tetragonal AgAlS2 (110) on a rhombohedral InF3 (10-14) substrate by r²SCAN+rVV10 with HSE06 band edges -> valence band offset ΔEv (positive if lower in InF3) 4.18 eV, conduction band offset ΔEc (positive if lower in InF3) 0.93 eV
tetragonal Zr5Te4 (110) on top of rock-salt KH (100) by r²SCAN+rVV10 (remark: this method failed a lab check: work of separation) -> work of separation 0.67 J/m²